Simulation summary

Formula & Space group & Case & Functional & Result & observed \\
\hline
monoclinic NaTlSb$_{2}$Se$_{4}$ & C2/m & - & DFT-PBEsol & density 6.159 g/cm³; mean distance to the nearest neighbour 2.863 Å; lattice constant a 14.47 Å; lattice constant b 4.128 Å; lattice constant c 7.205 Å; β of the conventional cell 99.83 ° & - \\
AgInSSe & I212121 & - & DFT-PBE & density 5.136 g/cm³; mean distance to the nearest neighbour 2.561 Å; lattice constant a 5.991 Å; lattice constant b 6.105 Å; lattice constant c 11.80 Å; mean distance from the Ag site to its 4 nearest neighbours 2.625 Å & - \\
CoAg & Pm-3m & - & DFT-PBEsol & density 10.18 g/cm³; mean distance to the nearest neighbour 2.605 Å; lattice constant a 3.008 Å; mean distance from the Ag site to its 8 nearest neighbours 2.605 Å & - \\
orthorhombic ZrGeSi$_{2}$O$_{8}$ & Imm2 & - & DFT-PBEsol & density 5.042 g/cm³; mean distance to the nearest neighbour 1.813 Å; lattice constant a 6.155 Å; lattice constant b 6.402 Å; lattice constant c 5.818 Å; mean distance from the Zr site to its 6 nearest neighbours 2.035 Å & - \\
orthorhombic PbZrO$_{3}$ & Pnma & - & DFT-PBE & density 8.035 g/cm³; mean distance to the nearest neighbour 2.204 Å; lattice constant a 5.884 Å; lattice constant b 8.298 Å; lattice constant c 5.865 Å; shortest distance from Pb to another atom 2.563 Å & PbZrO3 (Pbam): density 8.3 g/cm³ \\
rhombohedral Mo$_{6}$SbTe$_{8}$ & R$\bar{3}$ & - & DFT-PBEsol & density 7.932 g/cm³; mean distance to the nearest neighbour 2.716 Å; lattice constant a 10.01 Å; lattice constant c 12.44 Å; mean distance from the Te site to its 4 nearest neighbours 2.784 Å & - \\
trigonal CuAuO$_{2}$ & P$\bar{3}$m1 & - & DFT-PBEsol & density 10.98 g/cm³; mean distance to the nearest neighbour 2.131 Å; lattice constant a 2.899 Å; mean distance from the Cu site to its 8 nearest neighbours 2.206 Å & - \\
AlIn3SbN3 & R3m & - & DFT-PBEsol & density 6.216 g/cm³; mean distance to the nearest neighbour 2.106 Å; lattice constant a 7.242 Å; lattice constant c 9.443 Å; mean distance from the N site to its 4 nearest neighbours 2.187 Å & - \\
tetragonal Cs$_{2}$AgYI$_{6}$ & P4/mmm & - & DFT (r2SCAN) & density 4.452 g/cm³; mean distance to the nearest neighbour 3.183 Å; lattice constant a 6.034 Å; lattice constant c 12.54 Å; mean distance from the Y site to its 6 nearest neighbours 3.000 Å & - \\
orthorhombic AuInH$_{4}$ & Cmmm & external pressure of 4.5 GPa & PBE+D3(BJ) & density 8.398 g/cm³; mean distance to the nearest neighbour 1.845 Å; mean distance from the In site to its 10 nearest neighbours 2.546 Å & - \\
orthorhombic RbC$_{8}$ & Fddd & - & DFT-PBE & density 2.441 g/cm³; mean distance to the nearest neighbour 1.634 Å; lattice constant a 4.974 Å; lattice constant b 8.615 Å; lattice constant c 23.06 Å; mean distance from the Rb site to its 12 nearest neighbours 3.227 Å & a = 4.95, c = 22.78 Å (on the paper's own axes) \\
orthorhombic VWO$_{5}$ & Amm2 & - & DFT (LDA) & density 6.139 g/cm³; mean distance to the nearest neighbour 1.854 Å; lattice constant a 3.703 Å; lattice constant b 3.736 Å; lattice constant c 12.31 Å; mean distance from the V site to its 5 nearest neighbours 1.873 Å & - \\